Computed values

SCAN run on Al2CaGe2O8 in P-3 (remark: doubtful) finished: harmonic mean of the directional hole effective masses = 5.162 mₑ